At the GGA-PBEsol level, TiCrCoNiSb2 (R3m, no. 160) (2 + 2 superlattice) shows a density of 7.760 g/cm³, a mean distance to the nearest neighbour of 2.484 Å, a lattice constant a of 4.127 Å, a lattice constant c of 40.13 Å, a mean distance from Co to its 8 nearest neighbours of 2.509 Å and a mean distance from Ni to its 8 nearest neighbours of 2.535 Å.